Calculated properties

Within r2SCAN ΔSCF on r2SCAN+rVV10 geometries, an F atom (bonded to Hf of the surface) of reacted ClF3 (split into ClF2 (on Hf and O) and F (on Hf)) on hydroxylated (001) face of monoclinic-phase HfO2 bearing 7.6 bridging OH groups per square nanometer (at a coverage of 0.95/nm²) (remark: its lab check passed, but had no case like this; other products may be lower) is found to have an EB(F 1s) (adsorbate-free surface E_vac = 0, calibrated to one experimental line) of 688.65 eV.